Simulation summary

crystal; space group; case; functional; result
ordered Hf0.5Ti0.5O2; C2/c; H_i; the study of a defect (r²SCAN, against HSE06's band edges, with one trapped carrier's self-interaction removed); defect formation energy for a midgap Fermi level, minimized over the allowed atomic chemical potentials 0.44 eV
calcium bismuth iodide (Ca2BiI); R-3m; H_i; the study of a defect (r²SCAN+rVV10, against HSE06's band edges); defect formation energy for a midgap Fermi level, minimized over the allowed atomic chemical potentials 1.05 eV
BiSnI5; C2/m; interstitial H; the study of a defect (r²SCAN+rVV10, against HSE06's band edges); "defect formation energy for a midgap Fermi level, minimized over the allowed atomic chemical potentials 1.87 eV; defect formation energy of interstitial hydrogen in the +1 charge state for E_F at the top of the valence band 0.75 eV"
Mg15TeSe2S12; Imm2; H_i; the study of a defect (r²SCAN, against HSE06's band edges); defect formation energy for a midgap Fermi level, minimized over the allowed atomic chemical potentials 2.22 eV
hexagonal cadmium(II) telluride; P63mc; Sb_Te; the study of a defect (r²SCAN, against HSE06's band edges, with one trapped carrier's self-interaction removed); defect formation energy for a midgap Fermi level, minimized over the allowed atomic chemical potentials 0.61 eV
ordered MoSe0.5S1.5; Pnma; H_i; the study of a defect (r²SCAN+rVV10, against HSE06's band edges); defect formation energy for a midgap Fermi level, minimized over the allowed atomic chemical potentials 1.95 eV
ordered CuIn0.5Al0.5Se1.5S0.5; P1; Ni_Cu; the study of a defect (r²SCAN, against HSE06's band edges); defect formation energy for a midgap Fermi level, minimized over the allowed atomic chemical potentials 0.47 eV
InI; Pnma; interstitial H; the study of a defect (r²SCAN, against HSE06's band edges); defect formation energy for a midgap Fermi level, minimized over the allowed atomic chemical potentials 1.49 eV
calcium metagermanate garnet; -; Ni_i; the study of a defect (r²SCAN, against HSE06's band edges); "defect formation energy for a midgap Fermi level, minimized over the allowed atomic chemical potentials 2.12 eV; Ni_i formation energy (E_F at midgap, elemental Ni reference) 2.12 eV"
Sc2TeI4; Im-3m; interstitial H; the study of a defect (r²SCAN+rVV10, against HSE06's band edges); defect formation energy for a midgap Fermi level, minimized over the allowed atomic chemical potentials 1.41 eV
ordered Mg0.5Cd0.5Te; R3m; H_i; the study of a defect (r²SCAN, against HSE06's band edges); defect formation energy for a midgap Fermi level, minimized over the allowed atomic chemical potentials 2.07 eV
Mo2SiTeSe3S2; P21/c; H_i; the study of a defect (r²SCAN+rVV10, against HSE06's band edges); defect formation energy for a midgap Fermi level, minimized over the allowed atomic chemical potentials 1.37 eV
In7AsP6; Cmc21; interstitial H; the study of a defect (r²SCAN+rVV10, against HSE06's band edges); defect formation energy for a midgap Fermi level, minimized over the allowed atomic chemical potentials 1.63 eV
ordered Hf0.75Ti0.25SiO4; P-4m2; H_i; the study of a defect (r²SCAN, against HSE06's band edges, with one trapped carrier's self-interaction removed); defect formation energy for a midgap Fermi level, minimized over the allowed atomic chemical potentials 0.07 eV
InBeMgCuTe4; Pc; H_i; the study of a defect (r²SCAN+rVV10, against HSE06's band edges); defect formation energy for a midgap Fermi level, minimized over the allowed atomic chemical potentials 1.52 eV
ordered Tl3CdBr1.5Cl3.5; Cm; S_Cl; the study of a defect (r²SCAN+rVV10, against HSE06's band edges, with one trapped carrier's self-interaction removed); defect formation energy for a midgap Fermi level, minimized over the allowed atomic chemical potentials -0.18 eV
ZnCaGeO4; Pnma; Co_Zn; the study of a defect (r²SCAN, against HSE06's band edges); defect formation energy for a midgap Fermi level, minimized over the allowed atomic chemical potentials 0.01 eV
lead dysprosium copper selenide (PbDyCuSe3); Pnma; As_Se; the study of a defect (r²SCAN, against HSE06's band edges); defect formation energy for a midgap Fermi level, minimized over the allowed atomic chemical potentials 0.64 eV
ordered BeSn0.5Si0.5As2; Pc; H_i; the study of a defect (r²SCAN+rVV10, against HSE06's band edges); defect formation energy for a midgap Fermi level, minimized over the allowed atomic chemical potentials 1.80 eV
Bi2Ba7KSbTe3; P1; V_Te; the study of a defect (r²SCAN+rVV10, against HSE06's band edges); defect formation energy for a midgap Fermi level, minimized over the allowed atomic chemical potentials 0.93 eV
AlSi2C2N; Cmc21; H_i; the study of a defect (r²SCAN+rVV10, against HSE06's band edges); defect formation energy for a midgap Fermi level, minimized over the allowed atomic chemical potentials 2.42 eV
silver aluminum sulfide (Ag3Al5S9); Cc; P_S; the study of a defect (r²SCAN+rVV10, against HSE06's band edges, with one trapped carrier's self-interaction removed); defect formation energy for a midgap Fermi level, minimized over the allowed atomic chemical potentials -0.29 eV
Sr3SbBO3; P63/mmc; N on O's site; the study of a defect (r²SCAN, against HSE06's band edges, with one trapped carrier's self-interaction removed); defect formation energy for a midgap Fermi level, minimized over the allowed atomic chemical potentials 0.63 eV
ordered Mg0.5Cd0.5BeS2; P21; P_S; the study of a defect (r²SCAN, against HSE06's band edges, with one trapped carrier's self-interaction removed); defect formation energy for a midgap Fermi level, minimized over the allowed atomic chemical potentials 0.88 eV